Relaxed structures from a DFT study of H at the Σ7 (321)[-111] symmetric tilt grain boundary in fcc Ir

They can include metastable forms and reference structures, such as a clean host or a free molecule. Learned potentials proposed many of the starting structures, and made any amorphous part.

A bicrystal and its third vector (HIr144), relaxed in r2SCAN:
145
Lattice="8.8796 -4.1531 0.0035 2.2199 8.3061 -0.0002 0.0087 -0.003 25.2614" pbc="T T T"
Ir 6.045 -2.515 0.536
Ir 3.824 1.637 0.537
Ir 1.605 5.79 0.536
Ir 3.998 -0.878 0.889
Ir 1.777 3.274 0.889
Ir 8.438 3.275 0.888
Ir 1.644 0.375 1.403
Ir 8.303 0.374 1.406
Ir 6.084 4.529 1.403
Ir 8.295 -2.228 1.964
Ir 6.075 1.925 1.959
Ir 3.855 6.078 1.96
Ir 6.11 -0.743 2.474
Ir 3.889 3.41 2.473
Ir 10.55 3.41 2.476
Ir 3.879 0.731 2.977
Ir 1.658 4.883 2.976
Ir 8.318 4.884 2.976
Ir 1.658 2.216 3.474
Ir 8.318 2.216 3.471
Ir 6.098 6.37 3.475
Ir 1.669 -0.443 3.999
Ir 8.329 -0.444 4.002
Ir 6.109 3.71 3.998
Ir 8.323 -3.117 4.506
Ir 6.103 1.036 4.506
Ir 3.884 5.188 4.506
Ir 6.111 -1.638 5.045
Ir 3.892 2.516 5.045
Ir 10.551 2.513 5.045
Ir 3.889 -0.16 5.552
Ir 1.67 3.993 5.552
Ir 8.328 3.992 5.55
Ir 1.658 1.328 6.038
Ir 8.317 1.329 6.036
Ir 6.096 5.482 6.038
Ir 8.335 -1.329 6.584
Ir 6.115 2.825 6.581
Ir 3.894 6.976 6.582
Ir 6.105 0.161 7.069
Ir 3.884 4.313 7.069
Ir 10.544 4.31 7.062
Ir 6.102 -2.517 7.573
Ir 3.88 1.638 7.575
Ir 1.662 5.791 7.572
Ir 3.888 -1.037 8.113
Ir 1.67 3.117 8.112
Ir 8.329 3.117 8.107
Ir 1.664 0.444 8.621
Ir 8.322 0.447 8.616
Ir 6.104 4.596 8.62
Ir 8.33 -2.225 9.139
Ir 6.113 1.937 9.145
Ir 3.894 6.089 9.147
Ir 6.104 -0.736 9.639
Ir 3.893 3.423 9.648
Ir 10.555 3.421 9.646
Ir 3.882 0.742 10.144
Ir 1.665 4.901 10.145
Ir 8.324 4.892 10.149
Ir 1.694 2.227 10.664
Ir 8.354 2.237 10.654
Ir 6.132 6.38 10.662
Ir 1.698 -0.374 11.227
Ir 8.362 -0.413 11.18
Ir 6.131 3.776 11.222
Ir 8.226 -3.264 11.732
Ir 5.993 0.895 11.723
Ir 3.781 5.038 11.733
Ir 6.158 -1.643 12.085
Ir 3.946 2.515 12.089
Ir 10.614 2.522 12.086
H 8.016 0.312 12.707
Ir 9.53 -1.652 13.184
Ir 7.277 2.533 13.175
Ir 5.07 6.665 13.171
Ir 2.69 0.876 13.534
Ir 7.127 5.041 13.54
Ir 9.385 0.928 13.609
Ir 5.037 -0.383 14.043
Ir 2.822 3.773 14.044
Ir 9.477 3.77 14.037
Ir 7.261 -1.934 14.595
Ir 5.035 2.223 14.597
Ir 2.825 6.378 14.595
Ir 0.57 0.735 15.116
Ir 7.222 0.741 15.135
Ir 5.011 4.894 15.116
Ir 9.458 -0.754 15.635
Ir 2.806 -0.737 15.62
Ir 7.237 3.417 15.621
Ir 5.021 -2.222 16.118
Ir 2.8 1.929 16.118
Ir 9.461 1.925 16.131
Ir 5.011 0.439 16.643
Ir 2.794 4.59 16.644
Ir 9.451 4.588 16.643
Ir 5.015 3.111 17.148
Ir 2.797 7.261 17.147
Ir 7.236 -1.045 17.151
Ir 0.566 1.626 17.692
Ir 7.226 1.633 17.694
Ir 5.008 5.784 17.689
Ir 2.789 0.153 18.195
Ir 9.451 0.152 18.201
Ir 7.23 4.307 18.195
Ir 5.022 -1.336 18.68
Ir 2.802 2.817 18.68
Ir 9.462 2.817 18.681
Ir 7.224 -2.833 19.226
Ir 5.004 1.322 19.226
Ir 2.786 5.475 19.227
Ir 0.574 -0.169 19.713
Ir 7.235 -0.168 19.715
Ir 5.016 3.987 19.71
Ir 9.459 -1.645 20.221
Ir 7.24 2.509 20.218
Ir 5.018 6.662 20.218
Ir 2.79 1.029 20.756
Ir 9.451 1.03 20.76
Ir 7.23 5.183 20.756
Ir 5.015 -0.449 21.263
Ir 2.796 3.702 21.264
Ir 9.456 3.704 21.268
Ir 7.224 -1.943 21.788
Ir 5.005 2.21 21.789
Ir 2.785 6.363 21.79
Ir 0.565 0.724 22.287
Ir 7.226 0.725 22.286
Ir 5.005 4.877 22.286
Ir 2.797 -0.749 22.789
Ir 9.457 -0.75 22.792
Ir 7.236 3.404 22.79
Ir 4.981 -2.234 23.302
Ir 2.762 1.918 23.303
Ir 9.422 1.919 23.307
Ir 4.991 0.368 23.86
Ir 2.771 4.521 23.859
Ir 9.43 4.522 23.86
Ir 7.345 -0.884 24.376
Ir 5.125 3.27 24.375
Ir 2.905 7.422 24.374
Ir 0.512 1.632 24.726
Ir 7.171 1.631 24.726
Ir 4.951 5.785 24.726
